DFT results

| crystal | space group | functional | remark | result |
|---|---|---|---|---|
| Ca2 Cu1 I1 O2 | No. 166 | PBEsol | - | zero-frequency electronic refractive index (directional average) 2.140; birefringence Δn (n_e − n_o) -0.081 |
| TlBiF6 | R-3m | r2SCAN | doubtful: two programs disagree under PBEsol | zero-frequency electronic refractive index (directional average) 1.676 |
| GaB4P4Sb | I-4 | PBEsol | - | zero-frequency electronic refractive index (directional average) 3.341 |
| strontium zinc oxysulfide | No. 186 | PBEsol | - | zero-frequency electronic refractive index (directional average) 2.216; birefringence Δn (n_e − n_o) -0.214 |
| Mg4 O8 Si1 Sn1 | No. 156 | PBEsol | - | zero-frequency electronic refractive index (directional average) 1.812; birefringence Δn (n_e − n_o) 0.066 |
| Rb2Ca2AsSb | P4mm | PBEsol | - | zero-frequency electronic refractive index (directional average) 2.481 |
| La1 N1 O1 Sr1 | No. 160 | PBEsol | - | zero-frequency electronic refractive index (directional average) 2.479 |
| K1 Na2 O4 Sb1 | No. 121 | PBEsol | - | zero-frequency electronic refractive index (directional average) 1.698; birefringence Δn (n_e − n_o) 0.017 |
| ordered AlP₀.₂₅As₀.₇₅ | No. 115 | PBEsol | - | zero-frequency electronic refractive index (directional average) 3.031 |
| InB4P4Sb | I-4 | PBEsol | - | zero-frequency electronic refractive index (directional average) 3.486 |
| Al1 Bi2 O6 Sc1 | No. 148 | PBEsol | - | zero-frequency electronic refractive index (directional average) 2.547; birefringence Δn (n_e − n_o) -0.174 |
| Li1 Mg1 Rb1 Te2 | No. 119 | PBEsol | - | zero-frequency electronic refractive index (directional average) 2.252; birefringence Δn (n_e − n_o) -0.068 |
| As2 Ba1 Mg2 O8 | No. 148 | PBEsol | - | zero-frequency electronic refractive index (directional average) 1.801; birefringence Δn (n_e − n_o) -0.022 |
| Sr3SnSe4 | Cmmm | PBEsol | - | zero-frequency electronic refractive index (directional average) 2.678 |
| indium arsenate | No. 88 | PBEsol | - | zero-frequency electronic refractive index (directional average) 2.198 |
| Al1 Ga5 N6 | No. 146 | PBEsol | - | zero-frequency electronic refractive index (directional average) 2.361; birefringence Δn (n_e − n_o) 0.038 |